Relaxed structures from a DFT study of Mg on Si's site next to P on Si's site in SiC (P63mc)

They can include metastable forms and reference structures, such as a clean host or a free molecule. Learned potentials proposed many of the starting structures, and made any amorphous part.

A periodic cell (C200MgPSi198, charge +1, net moment 2 μB), relaxed in r2SCAN:
400
Lattice="15.3893 0 0 -7.6947 13.3275 0 0 0 20.1545" pbc="T T T"
Si 6.155 0 -0.001
Si 9.234 0 -0.001
Si -1.54 2.666 -0.002
Si 1.538 2.666 -0.002
Si 4.616 2.666 -0.001
Si 7.695 2.667 0
Si 10.772 2.666 -0.002
Si -3.078 5.331 -0.001
Si -0.001 5.331 -0.001
Si 3.077 5.332 -0.002
Si 6.155 5.332 -0.001
Si 9.233 5.332 -0.001
Si -4.617 7.996 -0.001
Si -1.539 7.996 0
Si 1.538 7.996 -0.001
Si 4.616 7.997 -0.002
Si -3.078 10.662 0
Si 0 10.662 -0.001
Si 3.078 10.662 -0.001
C -0.002 0 1.888
C 3.077 0.001 1.888
C 6.154 0 1.89
C 9.233 0.001 1.888
C 12.309 0.001 1.886
C 1.538 2.666 1.888
C 4.615 2.666 1.889
C 7.694 2.666 1.889
C 10.772 2.666 1.888
C 13.848 2.666 1.888
C -3.079 5.331 1.889
C -0.002 5.331 1.889
C 3.077 5.332 1.887
C 6.155 5.332 1.888
C 9.233 5.332 1.889
C -4.618 7.997 1.889
C -1.54 7.996 1.889
C 1.538 7.996 1.888
C 4.616 7.997 1.888
C 7.694 7.997 1.887
C -6.157 10.663 1.888
C -3.079 10.663 1.89
C 0 10.662 1.888
C 3.077 10.662 1.888
C 6.154 10.662 1.885
Si -0.002 1.779 2.514
Si 3.076 1.777 2.517
Si 6.155 1.778 2.516
Si 9.233 1.778 2.517
Si 12.31 1.777 2.517
Si -1.54 4.443 2.518
Si 1.538 4.444 2.516
Si 4.615 4.444 2.515
Si 7.694 4.443 2.517
Si 10.771 4.443 2.518
Si -3.079 7.108 2.518
Si -0.001 7.108 2.517
Si 3.077 7.108 2.517
Si 6.154 7.109 2.516
Si 9.232 7.108 2.517
Si -4.618 9.773 2.516
Si -1.539 9.773 2.515
Si 1.539 9.773 2.517
Si 4.616 9.773 2.517
Si 7.692 9.774 2.513
Si -6.156 12.44 2.515
Si -3.081 12.441 2.517
Si 0 12.439 2.515
Si 3.077 12.439 2.516
Si 6.152 12.438 2.512
C -0.003 1.779 4.411
C 3.075 1.777 4.417
C 6.155 1.778 4.412
C 9.232 1.777 4.414
C 12.309 1.777 4.415
C -1.541 4.442 4.417
C 1.537 4.444 4.412
C 4.615 4.446 4.41
C 7.693 4.443 4.414
C 10.771 4.443 4.415
C -3.08 7.109 4.416
C -0.001 7.108 4.414
C 3.077 7.108 4.414
C 6.154 7.109 4.413
C 9.232 7.109 4.415
C -4.619 9.775 4.414
C -1.538 9.773 4.411
C 1.539 9.773 4.414
C 4.615 9.773 4.415
C 7.69 9.773 4.411
C -6.157 12.441 4.415
C -3.082 12.442 4.418
C 0.001 12.437 4.411
C 3.077 12.439 4.414
C 6.15 12.437 4.407
Si 3.074 0.003 5.044
Si 6.158 -0.001 5.026
Si 9.233 0 5.034
Si 12.308 0 5.032
Si 15.381 0 5.017
Si 1.535 2.669 5.032
Si 4.615 2.67 5.026
Si 7.693 2.666 5.035
Si 10.77 2.666 5.035
Si 13.848 2.665 5.036
Si -0.002 5.332 5.035
Si 3.076 5.332 5.035
Si 6.154 5.332 5.033
Si 9.232 5.332 5.035
Si 12.309 5.331 5.036
Si -1.539 7.996 5.034
Si 1.538 7.996 5.036
Si 4.615 7.996 5.035
Si 7.692 7.996 5.032
Si 10.771 7.997 5.035
Si -3.075 10.661 5.026
Si 0.001 10.661 5.034
Si 3.076 10.661 5.035
Si 6.152 10.662 5.032
Si 9.227 10.662 5.025
C 12.308 -0.001 6.929
C 1.533 2.67 6.921
C 4.615 2.677 6.913
C 7.693 2.666 6.927
C 10.77 2.666 6.927
C 13.848 2.662 6.934
C -0.003 5.333 6.925
C 3.076 5.331 6.927
C 6.154 5.334 6.924
C 9.232 5.332 6.927
C 12.309 5.331 6.928
C -4.619 7.999 6.929
C -1.538 7.996 6.925
C 1.538 7.996 6.926
C 4.616 7.997 6.928
C 7.691 7.997 6.924
C -3.068 10.657 6.914
C 0.002 10.66 6.926
C 3.077 10.661 6.926
C 6.153 10.664 6.93
C 9.219 10.662 6.918
C -1.529 13.322 6.914
C 1.541 13.326 6.925
C 7.678 13.324 6.9
C 3.066 0.006 6.964
Si 4.642 0.903 7.535
Si 13.847 0.883 7.543
Si -4.615 11.525 7.535
Si 7.688 11.564 7.535
Si 1.489 0.9 7.554
Si 7.699 0.889 7.554
Si 10.769 0.89 7.554
Si -0.005 3.562 7.558
Si 3.073 3.552 7.551
Si 6.157 3.559 7.553
Si 9.232 3.556 7.556
Si 12.307 3.554 7.555
Si -1.541 6.221 7.556
Si 1.537 6.22 7.556
Si 4.615 6.219 7.556
Si 7.693 6.22 7.554
Si 10.77 6.22 7.556
Si -3.076 8.882 7.554
Si 0.001 8.883 7.556
Si 3.076 8.884 7.556
Si 6.154 8.885 7.554
Si 9.228 8.884 7.551
Si -1.535 11.549 7.551
Si 1.539 11.55 7.556
Si 4.61 11.549 7.555
C 1.313 0.947 9.405
C 4.827 1.001 9.382
C 9.213 8.878 9.45
C -4.606 11.323 9.382
C 7.728 0.891 9.452
C 10.779 0.892 9.451
C 13.853 0.855 9.476
C 3.064 3.536 9.45
C 12.31 3.547 9.452
C -0.019 3.584 9.455
C 6.17 3.576 9.45
C 9.235 3.557 9.453
C -1.544 6.222 9.452
C 1.537 6.22 9.453
C 4.613 6.221 9.454
C 7.695 6.223 9.451
C 10.769 6.221 9.453
C -3.066 8.863 9.452
C 0.004 8.883 9.454
C 3.077 8.884 9.453
C 6.158 8.898 9.452
C -1.531 11.548 9.452
C 1.542 11.549 9.454
C 4.609 11.549 9.454
C 7.686 11.622 9.467
Mg 3.064 0.018 10.034
P 15.368 0.032 10.058
Si -1.539 2.68 10.083
Si 1.5 2.674 10.076
Si 4.624 2.694 10.09
Si 7.699 2.668 10.079
Si 10.77 2.667 10.079
Si -3.079 5.332 10.078
Si -0.006 5.346 10.081
Si 3.071 5.327 10.077
Si 6.153 5.346 10.083
Si 9.232 5.333 10.079
Si -4.618 7.998 10.079
Si -1.528 7.991 10.083
Si 1.541 7.995 10.079
Si 4.613 8 10.078
Si 7.681 7.994 10.084
Si -3.049 10.64 10.092
Si 0.008 10.657 10.08
Si 3.072 10.655 10.08
Si 6.137 10.669 10.084
Si 9.223 10.655 10.094
Si -1.5 13.32 10.091
Si 1.554 13.321 10.083
Si 4.594 13.313 10.088
C -0.003 0.006 11.894
C 9.238 -0.001 11.969
C 12.306 0 11.968
C 1.539 2.666 11.964
C 4.62 2.671 11.973
C 7.696 2.667 11.967
C 10.771 2.667 11.966
C 13.847 2.668 11.965
C -3.079 5.332 11.965
C -0.001 5.334 11.968
C 3.078 5.33 11.966
C 6.156 5.335 11.969
C 9.233 5.333 11.966
C -4.618 7.999 11.966
C -1.536 7.995 11.969
C 1.54 7.995 11.967
C 4.617 7.997 11.966
C 7.692 7.998 11.968
C -3.07 10.659 11.975
C 0.003 10.661 11.969
C 3.078 10.661 11.968
C 6.155 10.663 11.965
C 9.231 10.661 11.97
C -1.529 13.325 11.975
C -4.595 13.323 12.144
Si 0.001 1.794 12.589
Si 3.083 1.782 12.611
Si 6.159 1.777 12.602
Si 9.234 1.777 12.6
Si 12.307 1.78 12.599
Si -1.54 4.449 12.599
Si 1.538 4.445 12.599
Si 4.618 4.447 12.604
Si 7.695 4.444 12.6
Si 10.771 4.444 12.598
Si -3.077 7.109 12.598
Si 0.002 7.108 12.603
Si 3.077 7.107 12.599
Si 6.154 7.109 12.603
Si 9.233 7.108 12.599
Si -4.611 9.772 12.602
Si -1.532 9.77 12.606
Si 1.54 9.771 12.601
Si 4.612 9.771 12.601
Si 7.692 9.77 12.603
Si -6.141 12.436 12.595
Si -3.064 12.435 12.624
Si 0.007 12.436 12.606
Si 3.075 12.435 12.605
Si 6.143 12.435 12.588
C 0 1.771 14.481
C 3.08 1.79 14.511
C 6.157 1.776 14.497
C 9.234 1.777 14.494
C 12.31 1.778 14.491
C -1.539 4.442 14.492
C 1.538 4.443 14.492
C 4.618 4.446 14.496
C 7.695 4.443 14.493
C 10.772 4.443 14.492
C -3.078 7.109 14.492
C 0.001 7.108 14.495
C 3.079 7.108 14.493
C 6.156 7.109 14.495
C 9.234 7.109 14.493
C -4.616 9.776 14.495
C -1.535 9.77 14.498
C 1.541 9.772 14.495
C 4.618 9.774 14.493
C 7.694 9.772 14.492
C -6.171 12.438 14.496
C -3.061 12.43 14.522
C 0.006 12.438 14.498
C 3.08 12.438 14.495
C 6.161 12.443 14.479
Si 3.081 0.001 15.109
Si 6.164 -0.001 15.128
Si 9.236 0 15.12
Si 12.312 0.002 15.114
Si 15.386 0.001 15.12
Si -1.54 2.666 15.113
Si 1.538 2.669 15.118
Si 4.621 2.671 15.123
Si 7.696 2.666 15.119
Si 10.771 2.667 15.117
Si -3.079 5.332 15.117
Si 0 5.332 15.118
Si 3.078 5.332 15.118
Si 6.157 5.332 15.119
Si 9.234 5.331 15.117
Si -4.616 7.996 15.118
Si -1.537 7.995 15.12
Si 1.54 7.996 15.119
Si 4.617 7.996 15.118
Si 7.695 7.995 15.118
Si -3.071 10.657 15.128
Si 0.003 10.661 15.121
Si 3.078 10.661 15.119
Si 6.157 10.662 15.114
Si 9.231 10.66 15.118
C -0.001 0.001 17.005
C 3.077 -0.001 17.002
C 6.16 0.001 17.013
C 9.235 0.001 17.007
C 12.313 0 17.001
C -1.538 2.665 17.001
C 1.536 2.666 17.005
C 4.619 2.667 17.01
C 7.696 2.666 17.007
C 10.773 2.666 17.004
C -3.078 5.331 17.005
C 0 5.331 17.005
C 3.077 5.331 17.006
C 6.156 5.332 17.006
C 9.234 5.332 17.005
C -4.616 7.997 17.006
C -1.539 7.995 17.007
C 1.539 7.996 17.006
C 4.617 7.997 17.005
C 7.695 7.997 17.005
C -6.156 10.663 17.005
C -3.077 10.659 17.013
C 0.001 10.662 17.008
C 3.078 10.662 17.006
C 6.156 10.664 17.001
Si 1.539 0.889 17.634
Si 4.617 0.888 17.636
Si 7.697 0.89 17.64
Si 10.773 0.889 17.635
Si 13.849 0.89 17.635
Si -0.001 3.555 17.636
Si 3.077 3.554 17.636
Si 6.157 3.555 17.638
Si 9.234 3.555 17.636
Si 12.311 3.555 17.634
Si -1.539 6.219 17.637
Si 1.539 6.22 17.636
Si 4.617 6.22 17.636
Si 7.695 6.22 17.636
Si 10.773 6.219 17.636
Si -3.077 8.883 17.64
Si 0 8.884 17.637
Si 3.078 8.885 17.637
Si 6.155 8.886 17.634
Si 9.234 8.885 17.636
Si -4.616 11.551 17.636
Si -1.538 11.55 17.64
Si 1.54 11.551 17.637
Si 4.617 11.551 17.634
Si 7.695 11.551 17.635
C 1.538 0.889 19.53
C 4.616 0.888 19.531
C 7.695 0.889 19.534
C 10.773 0.889 19.53
C 13.85 0.889 19.53
C -0.001 3.554 19.531
C 3.077 3.554 19.531
C 6.156 3.554 19.533
C 9.234 3.555 19.531
C 12.311 3.554 19.53
C -1.54 6.219 19.531
C 1.538 6.22 19.531
C 4.616 6.22 19.531
C 7.695 6.22 19.531
C 10.772 6.22 19.531
C -3.078 8.884 19.534
C 0 8.885 19.532
C 3.077 8.885 19.531
C 6.155 8.886 19.529
C 9.233 8.886 19.531
C -4.617 11.551 19.531
C -1.539 11.55 19.534
C 1.539 11.551 19.532
C 4.616 11.551 19.529
C 7.694 11.551 19.529
Si -0.001 0 20.152
Si 3.077 0 20.152
Si 12.31 0.001 20.152
Si 7.694 7.997 20.152
Si -6.156 10.663 20.152
Si 6.155 10.662 20.151

A periodic cell (C200MgPSi198, net moment 1 μB), relaxed in r2SCAN:
400
Lattice="15.3893 0 0 -7.6947 13.3275 0 0 0 20.1545" pbc="T T T"
Si 3.081 0.001 0.01
Si 9.233 0.001 -0.001
Si 7.693 2.666 -0.001
Si 10.77 2.666 -0.002
Si 3.077 5.33 0
Si 9.232 5.331 -0.001
Si 1.539 7.995 -0.001
Si 4.617 7.996 -0.001
Si -0.002 10.661 0
Si 3.078 10.662 0
Si 6.157 10.663 -0.001
C 3.086 -0.001 1.918
C 9.234 0 1.888
C 12.308 0.002 1.886
C 15.377 0.01 1.869
C 1.524 2.674 1.868
C 4.624 2.671 1.871
C 7.692 2.665 1.889
C 10.769 2.666 1.888
C 13.844 2.669 1.885
C -0.005 5.335 1.886
C 3.077 5.331 1.889
C 6.157 5.333 1.886
C 9.232 5.332 1.89
C 12.309 5.332 1.888
C -4.616 7.998 1.893
C -1.54 7.996 1.891
C 1.539 7.996 1.889
C 4.618 7.997 1.889
C 7.696 7.996 1.886
C -3.075 10.648 1.863
C -6.15 10.652 1.877
C -0.003 10.66 1.897
C 3.078 10.662 1.891
C 6.159 10.664 1.89
C -1.536 13.325 1.884
Si -0.003 1.783 2.511
Si 3.069 1.813 2.518
Si 6.148 1.773 2.516
Si 9.231 1.777 2.519
Si 12.309 1.779 2.518
Si -1.541 4.444 2.518
Si 1.533 4.445 2.52
Si 4.618 4.443 2.52
Si 7.692 4.442 2.519
Si 10.77 4.442 2.519
Si -3.078 7.104 2.518
Si 0 7.108 2.517
Si 3.079 7.107 2.519
Si 6.156 7.108 2.517
Si 9.233 7.109 2.517
Si -4.604 9.779 2.499
Si -1.546 9.771 2.508
Si 1.54 9.772 2.519
Si 4.619 9.774 2.519
Si 7.698 9.772 2.515
Si -6.181 12.436 2.497
Si -3.055 12.407 2.521
Si 0.003 12.441 2.524
Si 3.078 12.441 2.519
Si 6.153 12.444 2.516
C 3.064 1.981 4.336
C -6.357 12.337 4.332
C -0.006 1.787 4.409
C 6.143 1.757 4.412
C 9.232 1.777 4.416
C 12.307 1.781 4.415
C -1.543 4.447 4.415
C 7.696 4.441 4.416
C 10.771 4.443 4.415
C 1.516 4.478 4.415
C 4.631 4.466 4.415
C -3.076 7.101 4.416
C -0.004 7.12 4.414
C 3.08 7.113 4.415
C 6.161 7.114 4.414
C 9.244 7.118 4.415
C -4.549 9.803 4.43
C -1.571 9.76 4.44
C 1.534 9.77 4.415
C 4.62 9.774 4.415
C 7.703 9.758 4.413
C -2.918 12.272 4.369
C 0.033 12.439 4.419
C 3.081 12.439 4.414
C 6.13 12.442 4.413
Mg 3.099 0.013 5.023
Si 9.247 0.003 5.042
Si 12.302 0.008 5.043
Si 15.363 0.017 5.047
Si -1.542 2.67 5.038
Si 1.539 2.692 5.032
Si 4.608 2.673 5.036
Si 7.686 2.657 5.038
Si 10.769 2.667 5.039
Si -0.009 5.343 5.041
Si 3.076 5.333 5.037
Si 6.163 5.336 5.043
Si 9.236 5.33 5.039
Si 12.309 5.324 5.04
Si -4.601 7.988 5.047
Si -1.539 7.972 5.05
Si 1.541 7.995 5.04
Si 4.619 7.998 5.04
Si 7.7 7.989 5.046
P -3.039 10.666 5.023
Si 0.011 10.67 5.045
Si 3.08 10.664 5.039
Si 6.16 10.667 5.04
Si -1.521 13.299 5.04
Si -6.149 10.662 5.058
C -0.001 0.005 6.933
C 6.155 -0.001 6.929
C 9.236 0.001 6.931
C 12.31 0.003 6.93
C -1.54 2.667 6.929
C 1.537 2.668 6.929
C 4.615 2.664 6.93
C 7.692 2.664 6.927
C 10.771 2.666 6.929
C -3.079 5.33 6.929
C -0.003 5.334 6.93
C 3.078 5.331 6.928
C 6.158 5.332 6.93
C 9.233 5.332 6.928
C -4.615 7.996 6.928
C -1.536 7.991 6.931
C 1.541 7.996 6.928
C 4.619 7.997 6.928
C 7.698 7.996 6.931
C -6.15 10.662 6.934
C -3.07 10.661 6.86
C 0.004 10.66 6.928
C 3.08 10.662 6.927
C 6.16 10.663 6.927
C 3.073 0.001 7.096
Si -3.074 8.876 7.549
Si 1.554 0.885 7.579
Si 4.599 0.881 7.577
Si 7.692 0.888 7.559
Si 10.773 0.89 7.563
Si 13.852 0.891 7.563
Si 3.076 3.549 7.558
Si 0.004 3.552 7.559
Si 6.15 3.551 7.559
Si 9.231 3.552 7.558
Si 12.311 3.552 7.56
Si -1.538 6.213 7.565
Si 1.54 6.217 7.559
Si 4.617 6.218 7.559
Si 7.694 6.218 7.563
Si 10.772 6.215 7.561
Si 0.005 8.882 7.56
Si 3.08 8.885 7.559
Si 6.157 8.886 7.559
Si 9.234 8.887 7.564
Si -4.623 11.58 7.57
Si -1.527 11.56 7.551
Si 1.544 11.553 7.56
Si 4.619 11.553 7.558
Si 7.697 11.558 7.561
C -3.075 8.889 9.442
C -1.545 11.547 9.446
C 1.522 0.899 9.481
C 4.634 0.899 9.477
C 7.697 0.888 9.455
C 10.772 0.889 9.457
C 13.847 0.89 9.458
C -0.002 3.557 9.456
C 3.077 3.553 9.458
C 6.157 3.556 9.456
C 9.233 3.554 9.454
C 12.31 3.554 9.455
C -1.54 6.22 9.457
C 1.539 6.219 9.455
C 4.617 6.22 9.454
C 7.695 6.22 9.456
C 10.773 6.22 9.454
C 0.002 8.884 9.453
C 3.079 8.885 9.454
C 6.157 8.886 9.454
C 9.233 8.882 9.455
C -4.609 11.525 9.468
C 1.539 11.55 9.454
C 4.618 11.551 9.454
C 7.699 11.552 9.457
Si -0.001 0.005 10.087
Si 3.079 0.001 10.063
Si 6.156 0.004 10.082
Si 9.234 0.001 10.078
Si 12.312 0.001 10.079
Si -1.539 2.666 10.079
Si 1.535 2.667 10.086
Si 4.62 2.667 10.085
Si 7.693 2.666 10.077
Si 10.772 2.666 10.078
Si -3.078 5.33 10.079
Si 0 5.33 10.078
Si 3.078 5.328 10.078
Si 6.155 5.33 10.078
Si 9.233 5.33 10.078
Si -4.617 7.997 10.074
Si -1.537 7.997 10.074
Si 1.541 7.995 10.077
Si 4.618 7.996 10.077
Si 7.694 7.996 10.078
Si -6.152 10.658 10.083
Si -3.078 10.659 10.085
Si -0.001 10.662 10.075
Si 3.079 10.662 10.077
Si 6.159 10.664 10.078
C 9.234 -0.001 11.967
C 12.311 -0.001 11.968
C -1.539 2.666 11.968
C 1.538 2.67 11.975
C 4.617 2.669 11.973
C 7.695 2.665 11.967
C 10.772 2.666 11.967
C -3.078 5.331 11.967
C 0 5.332 11.968
C 3.078 5.332 11.968
C 6.155 5.332 11.967
C 9.234 5.331 11.966
C -4.615 7.998 11.964
C -1.539 7.998 11.964
C 1.539 7.997 11.966
C 4.617 7.997 11.966
C 7.695 7.997 11.967
C -3.074 10.66 11.971
C 0 10.662 11.964
C 3.078 10.662 11.966
C 6.156 10.662 11.967
C 9.232 10.661 11.971
C -4.617 13.326 11.964
C -1.535 13.324 11.971
C 7.691 13.326 11.975
Si 0 1.777 12.599
Si 3.078 1.776 12.596
Si 6.155 1.776 12.597
Si 9.233 1.777 12.597
Si 12.311 1.777 12.597
Si -1.539 4.443 12.597
Si 1.54 4.444 12.6
Si 4.616 4.443 12.6
Si 7.694 4.442 12.597
Si 10.772 4.442 12.597
Si -3.077 7.108 12.595
Si 0 7.108 12.595
Si 3.078 7.108 12.597
Si 6.156 7.108 12.597
Si 9.234 7.108 12.595
Si -4.616 9.774 12.597
Si -1.537 9.773 12.599
Si 1.539 9.774 12.595
Si 4.617 9.774 12.597
Si 7.694 9.774 12.599
Si -6.155 12.44 12.597
Si -3.079 12.44 12.596
Si 0.001 12.438 12.599
Si 3.078 12.439 12.597
Si 6.155 12.439 12.6
C -0.001 1.778 14.494
C 3.078 1.777 14.493
C 6.156 1.777 14.493
C 9.233 1.776 14.492
C 12.311 1.777 14.492
C -1.539 4.443 14.492
C 1.539 4.444 14.495
C 4.616 4.444 14.495
C 7.694 4.443 14.492
C 10.772 4.443 14.492
C -3.077 7.108 14.491
C 0 7.109 14.491
C 3.078 7.109 14.493
C 6.155 7.109 14.492
C 9.234 7.108 14.491
C -4.617 9.773 14.493
C -1.537 9.773 14.493
C 1.539 9.774 14.492
C 4.616 9.774 14.493
C 7.694 9.774 14.494
C -6.156 12.439 14.493
C -3.078 12.439 14.493
C 0.001 12.438 14.494
C 3.077 12.439 14.493
C 6.154 12.439 14.495
Si 0 0 15.115
Si 3.078 0 15.114
Si 6.156 0 15.115
Si 9.234 0 15.116
Si 12.31 0 15.115
Si -1.54 2.666 15.114
Si 1.539 2.666 15.115
Si 4.616 2.665 15.115
Si 7.694 2.665 15.114
Si 10.772 2.665 15.115
Si -3.078 5.331 15.114
Si 0 5.332 15.115
Si 3.078 5.332 15.116
Si 6.155 5.332 15.115
Si 9.233 5.331 15.114
Si -4.617 7.996 15.113
Si -1.538 7.997 15.114
Si 1.539 7.997 15.115
Si 4.617 7.997 15.115
Si 7.694 7.997 15.114
Si -6.156 10.663 15.114
Si -3.077 10.662 15.114
Si 0.001 10.662 15.116
Si 3.078 10.662 15.115
Si 6.155 10.662 15.116
C 0 0.001 17.005
C 3.078 0 17.003
C 6.155 0 17.005
C 9.233 0 17.005
C 12.31 0 17.004
C -1.541 2.667 17.002
C 1.538 2.666 17.004
C 4.617 2.665 17.005
C 7.695 2.666 17.003
C 10.771 2.666 17.004
C -3.079 5.332 17.004
C -0.001 5.333 17.003
C 3.078 5.332 17.005
C 6.156 5.332 17.004
C 9.233 5.331 17.004
C -4.617 7.996 17.002
C -1.538 7.996 17.003
C 1.539 7.997 17.005
C 4.617 7.997 17.005
C 7.694 7.996 17.003
C -6.156 10.662 17.004
C -3.078 10.662 17.004
C 0.001 10.661 17.005
C 3.077 10.662 17.006
C 6.155 10.662 17.005
Si 1.54 0.888 17.635
Si 4.616 0.888 17.635
Si 7.694 0.889 17.634
Si 10.771 0.889 17.634
Si 13.848 0.89 17.631
Si -0.002 3.555 17.631
Si 3.077 3.555 17.634
Si 6.156 3.555 17.632
Si 9.233 3.554 17.634
Si 12.31 3.555 17.633
Si -1.54 6.22 17.634
Si 1.538 6.22 17.635
Si 4.616 6.22 17.635
Si 7.694 6.22 17.634
Si 10.772 6.22 17.634
Si -3.078 8.883 17.629
Si 0 8.885 17.634
Si 3.078 8.885 17.635
Si 6.155 8.885 17.634
Si 9.234 8.884 17.631
Si -4.617 11.553 17.632
Si -1.538 11.551 17.633
Si 1.538 11.55 17.636
Si 4.616 11.551 17.635
Si 7.694 11.551 17.633
C 1.541 0.888 19.531
C 4.617 0.888 19.532
C 7.695 0.889 19.529
C 10.771 0.889 19.53
C 13.846 0.892 19.524
C -0.005 3.557 19.523
C 3.077 3.555 19.527
C 6.158 3.556 19.525
C 9.232 3.555 19.531
C 12.308 3.555 19.529
C -1.541 6.22 19.53
C 1.538 6.22 19.53
C 4.616 6.22 19.531
C 7.694 6.22 19.529
C 10.771 6.22 19.531
C -3.078 8.881 19.523
C -0.001 8.885 19.532
C 3.078 8.885 19.531
C 6.156 8.886 19.531
C 9.234 8.882 19.526
C -1.538 11.55 19.528
C 1.538 11.55 19.534
C -4.616 11.552 19.529
C 4.617 11.551 19.532
C 7.695 11.551 19.529
Si -0.004 0.005 20.143
Si 1.533 2.669 20.146
Si 4.619 2.668 20.147
Si -6.153 10.659 20.143
Si -3.077 10.657 20.137
Si 6.156 0.001 20.152
Si 12.31 0.002 20.151
Si 13.847 2.668 20.15
Si -0.002 5.331 20.151
Si 6.155 5.331 20.152
Si 12.31 5.331 20.152
Si -4.617 7.996 20.15
Si -1.54 7.996 20.151
Si 7.694 7.996 20.151
